First-principles data

When a (10$\bar{1}$1)-oriented Al$_{2}$ZnLa$_{4}$ surface in No. 166 (4.5 Å thick film) is calculated with DFT (PBEsol), the specific surface energy is 1.04 J/m^2.
When a (110)-oriented Ni$_{2}$MoTi$_{3}$ surface in No. 123 (6.6 Å thick film) is calculated with r2SCAN+rVV10 (remark: doubtful: it includes the strain energy of another functional's geometry), the specific surface energy is 2.41 J/m^2.
When a (100)-oriented NiRuScSi$_{2}$ surface in No. 119 (5.8 Å thick film) is calculated with hybrid DFT (HSE06) (remark: doubtful: it includes the strain energy of another functional's geometry), the specific surface energy is 2.28 J/m^2.
We ran DFT (PBEsol) on a (10$\bar{1}$0)-oriented Al$_{3}$IrCa$_{3}$Si$_{2}$ surface in No. 189 (17.8 Å thick film) and found that its specific surface energy is 1.14 J/m^2.
We ran hybrid DFT (HSE06) on a (100)-oriented V$_{2}$TiN surface in No. 129 (6.0 Å thick film) (remark: doubtful: it includes the strain energy of another functional's geometry) and found that its specific surface energy is 2.94 J/m^2.
When the (100) surface of Pd5Se4 in P21/c (12.9 Å film) is calculated with hybrid DFT (HSE06) (remark: doubtful: it includes the strain energy of another functional's geometry), the specific surface energy is 0.85 J/m^2.
We ran TM on a (001)-oriented Ni$_{2}$CoMo surface in No. 63 (8.3 Å thick film) (remark: doubtful: it includes the strain energy of another functional's geometry) and found that its specific surface energy is 2.88 J/m^2.
When the (001) surface of BaPt4B4 in I4/m (5.3 Å film) is calculated with HISS (remark: doubtful: it includes the strain energy of another functional's geometry), the specific surface energy is 1.42 J/m^2.
We ran PET-OMat-S (machine-learned potential) on a (100)-oriented EuLi$_{2}$GeS$_{4}$ surface in No. 121 (13.0 Å thick film) and found that its specific surface energy is 0.36 J/m^2.
We ran hybrid DFT (HSE06) on a (100)-oriented NiRhNb surface in No. 38 (5.8 Å thick film) (remark: doubtful: it includes the strain energy of another functional's geometry) and found that its specific surface energy is 2.46 J/m^2.
We ran DFT (r2SCAN) on a (100)-oriented RuTi$_{2}$ surface in No. 139 (6.1 Å thick film) and found that its specific surface energy is 2.66 J/m^2.
When a (010)-oriented ScLaC surface in No. 59 (13.7 Å thick film) is calculated with hybrid DFT (HSE06) (remark: doubtful: it includes the strain energy of another functional's geometry), the specific surface energy is 0.90 J/m^2.
We ran DFT (r2SCAN) on a (100)-oriented Pd$_{2}$UGe$_{2}$ surface in No. 139 (4.1 Å thick film) (remark: not the ground state; doubtful: it includes the strain energy of another functional's geometry) and found that its specific surface energy is 1.30 J/m^2.
When the (11-20) surface of ZnSiO3 in R3m (9.4 Å film) is calculated with optPBE-vdW (remark: doubtful: it includes the strain energy of another functional's geometry), the specific surface energy is -0.03 J/m^2.
We ran hybrid DFT (HSE06) on a (11$\bar{2}$0)-oriented PdLaSi surface in No. 194 (8.4 Å thick film) (remark: doubtful: it includes the strain energy of another functional's geometry) and found that its specific surface energy is 1.36 J/m^2.
We ran DFT (LDA) on the (001) surface of CsHg2GaSe4 in I222 (13.7 Å film) (remark: doubtful: it includes the strain energy of another functional's geometry) and found that its specific surface energy is 0.19 J/m^2.
We ran DFT (PBEsol) on a (100)-oriented Zn$_{3}$Zr$_{2}$ surface in No. 127 (6.5 Å thick film) and found that its specific surface energy is 1.89 J/m^2.
When the (11-20) surface of Rb2NaIrCl6 in P-3m1 (7.0 Å film) is calculated with PET-OMAD-S+D3(BJ) (machine-learned potential), the specific surface energy is 0.31 J/m^2.
When a (101)-oriented Zn$_{5}$Ag$_{4}$Pd surface in No. 123 (12.1 Å thick film) is calculated with hybrid DFT (HSE06) (remark: doubtful: it includes the strain energy of another functional's geometry), the specific surface energy is 1.16 J/m^2.
When the (100) surface of RuRh3 in I4/mmm (7.5 Å film) is calculated with PET-OMat-S (machine-learned potential), the specific surface energy is 2.62 J/m^2.
When a (11$\bar{2}$0)-oriented Sn$_{2}$PbS$_{3}$ surface in No. 164 (6.1 Å thick film) is calculated with DFT (LDA) (remark: doubtful: it includes the strain energy of another functional's geometry), the specific surface energy is 0.68 J/m^2.
When a (11$\bar{2}$0)-oriented LuLaO$_{3}$ surface in No. 156 (7.5 Å thick film) is calculated with DFT (r2SCAN), the specific surface energy is 1.16 J/m^2.
We ran vdW-DF-cx on a (100)-oriented IrSr$_{2}$O$_{3}$ surface in No. 71 (7.3 Å thick film) and found that its specific surface energy is 1.53 J/m^2.
When a (010)-oriented AlGa$_{5}$Mn$_{6}$ surface in No. 65 (17.1 Å thick film) is calculated with PET-OMat-S (machine-learned potential), the specific surface energy is 1.33 J/m^2.